First-principles data

Compound, Space group, Case, Functional, Remark, Result
zinc-blende AlAs, F-43m, "Li on Al's site, charge -2, no free-carrier scattering, 1e20 defects/cm³", PBEsol (partly with r2SCAN force constants) + T-matrix and Boltzmann transport, the same calculation in r2SCAN missed its lab check on dopants that give free carriers; the defect's scattering is probably a little low; the change in the bonds probably reaches beyond the atoms calculated, lattice thermal conductivity at 300 K with a boundary scattering length of 20 nm 5.80 W m⁻¹ K⁻¹; lattice thermal conductivity at 300 K with a boundary scattering length of 100 nm 11.2 W m⁻¹ K⁻¹; lattice thermal conductivity at 300 K with a boundary scattering length of 1000 nm 20.1 W m⁻¹ K⁻¹
beta-Si3N4, P63/m, "As on Si's site, charge -1, As relaxed off the site, like an interstitial beside a vacancy, no free-carrier scattering, 1e20 defects/cm³, averaged over directions", PBEsol (partly with r2SCAN force constants) + T-matrix and Boltzmann transport, the same calculation in r2SCAN missed its lab check on dopants that give free carriers; the defect's scattering is probably a little low; may not be converged in the phonon mesh; this method makes the pure crystal's conductivity far too high, "κ_L (300 K, defect IFC perturbation only) 86.8 W m⁻¹ K⁻¹"
monoclinic hafnium oxide, -, "Ti replacing Hf (Ti_Hf), neutral, 1e20 defects/cm³, averaged over directions", HSE06 (partly with r2SCAN force constants) + T-matrix and Boltzmann transport, the same calculation in r2SCAN missed its lab check; the host's anharmonic force constants fit less well than usual, lattice thermal conductivity at 300 K with a boundary scattering length of 20 nm 5.06 W m⁻¹ K⁻¹; lattice thermal conductivity at 300 K with a boundary scattering length of 100 nm 7.79 W m⁻¹ K⁻¹; lattice thermal conductivity at 300 K with a boundary scattering length of 1000 nm 10.8 W m⁻¹ K⁻¹
2H-aluminum nitride, -, "H replacing N (H_N), charge +2, no free-carrier scattering, 1e20 defects/cm³", PBEsol (partly with r2SCAN force constants) + T-matrix and Boltzmann transport, the same calculation in r2SCAN missed its lab check on dopants that give free carriers; the defect's scattering is probably a little low, lattice thermal conductivity perpendicular to the c axis at 300 K 153 W m⁻¹ K⁻¹; κ_ph(300 K) along c 138 W m⁻¹ K⁻¹
zincblende gallium phosphide, -, "Cl replacing P (Cl_P), charge +2, no free-carrier scattering, 1e20 defects/cm³", HSE06 (partly with r2SCAN force constants) + T-matrix and Boltzmann transport, the same calculation in r2SCAN missed its lab check on dopants that give free carriers; the defect's scattering is probably a little low, "κ_L (300 K, defect IFC perturbation only) 36.8 W m⁻¹ K⁻¹"
zincblende indium phosphide, -, "Y replacing In (Y_In), neutral, 1e20 defects/cm³", r2SCAN + T-matrix and Boltzmann transport, this method missed its lab check, lattice thermal conductivity at 300 K with a boundary scattering length of 20 nm 4.21 W m⁻¹ K⁻¹; lattice thermal conductivity at 300 K with a boundary scattering length of 100 nm 9.54 W m⁻¹ K⁻¹; lattice thermal conductivity at 300 K with a boundary scattering length of 1000 nm 17.7 W m⁻¹ K⁻¹
3C-SiC, F-43m, "S on C's site, charge +2, no free-carrier scattering", PBEsol (partly with r2SCAN force constants) + T-matrix and Boltzmann transport, the same calculation in r2SCAN missed its lab check on dopants that give free carriers; the defect's scattering is probably a little low; may not be converged in the phonon mesh, "lattice thermal conductivity (LTC) with 1 × 10^17 defects/cm^3 at T = 300 K 482 W m⁻¹ K⁻¹; 300 K lattice thermal conductivity at a defect density of 1E18 cm-3 476 W m⁻¹ K⁻¹; lattice thermal conductivity κ_l (300 K, 1e19 defects/cm³) 433 W m⁻¹ K⁻¹; lattice heat conductivity for 1 × 10²⁰ defects per cubic centimetre at 300 K 294 W m⁻¹ K⁻¹; lattice thermal conductivity κ_L (300 K, 1e21 defects/cm³) 150 W m⁻¹ K⁻¹"
zincblende boron phosphide, -, "Sb replacing P (Sb_P), neutral, 1e20 defects/cm³", r2SCAN + T-matrix and Boltzmann transport, this method missed its lab check, "lattice thermal conductivity at 300 K with defect scattering from the mass difference only 149 W m⁻¹ K⁻¹; κ_L (300 K, defect IFC perturbation only) 399 W m⁻¹ K⁻¹"
zincblende aluminum antimonide, -, "H replacing Sb (H_Sb), charge -2, H relaxed off the site, like an interstitial beside a vacancy, no free-carrier scattering", HSE06 (partly with r2SCAN force constants) + T-matrix and Boltzmann transport, "the same calculation in r2SCAN missed its lab check on dopants that give free carriers; the defect's scattering is probably a little low; rough, as it's largely extrapolated to long waves; from a small supercell, whose images affect the defect strongly; rough, as an atom is too loosely held to be harmonic", "lattice thermal conductivity κ_L (300 K, 1e21 defects/cm³) 1.56 W m⁻¹ K⁻¹"
bixbyite indium oxide, -, "C replacing In (C_In), C2-symmetric In site, charge +1, C relaxed off the site, like an interstitial beside a vacancy, no free-carrier scattering", PBEsol (partly with r2SCAN force constants) + T-matrix and Boltzmann transport, "the same calculation in r2SCAN missed its lab check on dopants that give free carriers; the defect's scattering is probably a little low; rough, as an atom is too loosely held to be harmonic", "lattice thermal conductivity (LTC) with 1 × 10^17 defects/cm^3 at T = 300 K 12.8 W m⁻¹ K⁻¹; 300 K lattice thermal conductivity at a defect density of 1E18 cm-3 12.7 W m⁻¹ K⁻¹; lattice thermal conductivity κ_l (300 K, 1e19 defects/cm³) 11.9 W m⁻¹ K⁻¹; lattice heat conductivity for 1 × 10²⁰ defects per cubic centimetre at 300 K 8.50 W m⁻¹ K⁻¹"
wurtzite GaN, P63mc, "Gd on Ga's site, neutral, 1e20 defects/cm³", PBEsol (partly with r2SCAN force constants) + T-matrix and Boltzmann transport, "the same calculation in r2SCAN missed its lab check; from a small supercell, whose images affect the defect strongly", lattice thermal conductivity perpendicular to the c axis at 300 K 94.3 W m⁻¹ K⁻¹; κ_ph(300 K) along c 90.2 W m⁻¹ K⁻¹
cubic boron arsenide, F-43m, "C replacing B (C_B), charge +1, no free-carrier scattering", PBEsol (partly with r2SCAN force constants) + T-matrix and Boltzmann transport, the same calculation in r2SCAN missed its lab check on dopants that give free carriers, "lattice thermal conductivity (LTC) with 1 × 10^17 defects/cm^3 at T = 300 K 1250 W m⁻¹ K⁻¹; 300 K lattice thermal conductivity at a defect density of 1E18 cm-3 1240 W m⁻¹ K⁻¹; lattice thermal conductivity κ_l (300 K, 1e19 defects/cm³) 1140 W m⁻¹ K⁻¹; lattice heat conductivity for 1 × 10²⁰ defects per cubic centimetre at 300 K 673 W m⁻¹ K⁻¹; lattice thermal conductivity κ_L (300 K, 1e21 defects/cm³) 226 W m⁻¹ K⁻¹"
ZnInGaO4, R3m, "Na on In's site, ordered model, charge -2, no free-carrier scattering, 1e20 defects/cm³", PBEsol (partly with r2SCAN force constants) + T-matrix and Boltzmann transport, "the same calculation in r2SCAN missed its lab check on dopants that give free carriers; the defect's scattering is probably a little low; the change in the bonds probably reaches beyond the atoms calculated; the real, disordered material conducts heat much less well", lattice thermal conductivity perpendicular to the c axis at 300 K 21.4 W m⁻¹ K⁻¹; κ_ph(300 K) along c 16.7 W m⁻¹ K⁻¹
diamond-cubic germanium, Fd-3m, "P interstitial (P_i), charge +1, no free-carrier scattering, 1e20 defects/cm³", r2SCAN + T-matrix and Boltzmann transport, this method missed its lab check on dopants that give free carriers, lattice thermal conductivity at 300 K with a boundary scattering length of 20 nm 6.24 W m⁻¹ K⁻¹; lattice thermal conductivity at 300 K with a boundary scattering length of 100 nm 10.6 W m⁻¹ K⁻¹; lattice thermal conductivity at 300 K with a boundary scattering length of 1000 nm 13.9 W m⁻¹ K⁻¹
zincblende gallium antimonide, -, "Si replacing Sb (Si_Sb), charge -1, no free-carrier scattering, 1e20 defects/cm³", HSE06 (partly with r2SCAN force constants) + T-matrix and Boltzmann transport, the same calculation in r2SCAN missed its lab check on dopants that give free carriers, lattice thermal conductivity at 300 K with defect scattering from the mass difference only 31.2 W m⁻¹ K⁻¹
carbon, Fd-3m, "substitutional Ce dopant (Ce_C), charge +2, no free-carrier scattering", r2SCAN + T-matrix and Boltzmann transport, "this method missed its lab check on dopants that give free carriers; rough, as it's largely extrapolated to long waves", "lattice thermal conductivity κ_L (300 K, 1e21 defects/cm³) 87.3 W m⁻¹ K⁻¹"